When BaMg2S3 (Immm) is calculated with B3LYP, the calculated widest gap near the Fermi level is 3.457 eV and the calculated gap between filled and empty levels is 3.457 eV. We ran HSE06 hybrid DFT on substitutional sodium on the strontium site in Sr₂VPO₇ (Cm, No. 8) (sublattice concentration 1/6) (remark: doubtful: the cell isn't fully relaxed) and found that its substitution energy is 5.62 eV. When the (11-20) face of CoNi₂InSb (P-6m2, No. 187) (8.2-Å-thick slab) is calculated with GGA-PBEsol, the magnetic moment is 0.16 μB/atom. We ran PET-OMAD-S+D3(BJ) (machine-learned potential) on the (100) face of MgCdSSe (Pmn2₁, No. 31) (6.2-Å-thick slab) and found that its surface energy is 0.67 J/m2. We ran PET-OMat-S (machine-learned potential) on NiCu₂Sn₄ (C2/m, No. 12) and found that its formation energy is -0.09 eV/atom. We ran mBEEF on the (110) face of TaV₂Fe₃ (P4/mmm, No. 123) (9.9-Å-thick slab) and found that its density of states within about 0.2 eV of the Fermi level is 0.701 states/eV per atom. When Rh₈AlGa₇ (R3, No. 146) is calculated with PET-OMAD-S+D3(BJ) (machine-learned potential), the shear modulus (Hill average) is 65.33 GPa, the Young's modulus (Hill average) is 176.6 GPa, the highest zone-centre vibration of the computed cell is 366.7 cm⁻¹, the energy of mixing from RhAl and RhGa in the P213 structure is -0.492 meV/atom, the Poisson's ratio (Hill average) is 0.351 and the longitudinal speed of sound in a polycrystal is 5.233 km/s. When the (11-20) surface of CoPt3Ni3 (R3m) (4.0 Å film) is calculated with GAM, the work function is 4.68 eV. We ran r2SCAN meta-GGA on HfTa₂Zr₃GaBi₂ (Amm2, No. 38) and found that its mean distance from Ta to its 12 nearest neighbours is 3.080 Å. We ran HSE06 hybrid DFT on substitutional arsenic on the sulfur site in Cs₂WSBr₅ (I4mm, No. 107) (sublattice concentration 1/4) (remark: doubtful: it includes the strain energy of another functional's geometry) and found that its substitution energy is 1.38 eV. We ran HSE06 hybrid DFT on a neutral bromine-on-chlorine antisite (site 4 of 6) in FrBrCl₃ (P1, No. 1) (simulation box of 30 atoms) and found that its calculated widest gap near the Fermi level is 3.689 eV and its calculated gap between filled and empty levels is 3.689 eV. When the (010) face of Sc₂Se₃ (Fddd, No. 70) (8.0-Å-thick slab) is calculated with HISS, the electron affinity is 3.93 eV. We ran HSE06 hybrid DFT on a neutral Te-on-As antisite in Pd7ZnAs2Te2 (I4/mmm) (24-atom cell) and found that its density of states within about 0.4 eV of the Fermi level is 0.304 states/eV per atom. We ran SOGGA on MnCr₂SnO₆ (R3, No. 146) and found that its largest spin moment on one atom is 4.332 μB. We ran HSE06 hybrid DFT on a neutral oxygen interstitial in alpha-BaZrP₂O₈ (relative to the pure elements, supercell of 36 atoms) and found that its formation energy is 1.85 eV. When the (100) face of LaRuNiAs₂ (P4/nmm, No. 129) (4.2-Å-thick slab) is calculated with r2SCAN meta-GGA, the density of states within about 0.2 eV of the Fermi level is 0.880 states/eV per atom. We ran MACE-MPA-0 (machine-learned potential) on Cs₄SnPb₃Br₁₂ (I4/m, No. 87) and found that its formation energy is -1.45 eV/atom. We ran PBEsol+SOC on the (100) face of Eu₂CN₂Cl₂ (C2/m, No. 12) (9.4-Å-thick slab) and found that its ionization potential is 1.66 eV. When Na₃Mn₂SbO₆ (C2/m, No. 12) is calculated with PBEsol+DMFT, the largest lasting moment of a d shell in the paramagnet is 4.855 μB and the largest instantaneous moment of a d shell is 4.869 μB. We ran HSE06 hybrid DFT on the (001) surface of TaVSi (Pnma) (3.9 Å film) and found that its work function is 4.53 eV. When substitutional erbium on the tin site in Ti₂Sn (P6₃/mmc, No. 194) (16.7% Er-doped) is calculated with GGA-PBEsol, the spin polarisation near the Fermi level is -14.08 %, the net spin moment of the cell is 2.376 μB and the largest spin moment on one atom is 2.525 μB. When InAlPSb (P3m1) is calculated with r2SCAN meta-GGA, the density of states within about 0.4 eV of the Fermi level is 0.058 states/eV per atom. When a (11-20) film of Ni₂CuIn₂ (thickness: approx. 8 Å, indexing: ordered cell, substitution: Al for outermost In) is calculated with GGA-PBEsol, the work function is 4.53 eV. We ran BEEF-vdW on Ni₃PtO₈ (P-3m1, No. 164) and found that its hole mass (harmonic mean over directions) is 3.370 m_e, its highest zone-centre vibration of the computed cell is 595.4 cm⁻¹ and its energy of mixing from NiO2 and PtO2 in the P-3m1 structure is 13.96 meV/atom. We ran SevenNet-0 (machine-learned potential) on Pt substituting for Pd (11-fold site) in Pd5AuAs (P4/mmm) (1 in 20) and found that its substitution energy is 0.12 eV. When Sc₂RuCo (P4/mmm, No. 123) is calculated with PET-OMat-S (machine-learned potential), the bulk modulus is 123 GPa. When MgAg₃ZnGa (P2₁/m, No. 11) is calculated with HSE06 hybrid DFT, the density of states within about 0.4 eV of the Fermi level is 0.217 states/eV per atom. We ran GGA-PBEsol on Na₃Ba₃AsSb₂ (P-62m, No. 189) and found that its electron effective mass is 0.20 m_e. We ran GGA-PBEsol on Au₆Mg₅Cu₃ (Amm2, No. 38) and found that its calculated band gap is 0.00 eV. When substitutional selenium on the tellurium site (3-fold site) in AgTe₃I (Pmna, No. 53) (sublattice concentration 1/24) is calculated with HSE06 hybrid DFT (remark: doubtful: it includes the strain energy of another functional's geometry), the substitution energy is 0.03 eV. We ran r2SCAN meta-GGA on Ti₃Si₂ (P4/mbm, No. 127) and found that its lattice constant a is 6.673 Å, its lattice constant c is 3.404 Å, its density is 4.378 g/cm³, its mean distance to the nearest neighbour is 2.502 Å and its mean distance from Ti to its 4 nearest neighbours is 2.606 Å. We ran r2SCAN meta-GGA on substitutional iron on the phosphorus site in Mg₂PN₃ (Cmc2₁, No. 36) (sublattice concentration 1/6) and found that its net spin moment of the cell is 3 μB and its largest spin moment on one atom is 2.255 μB.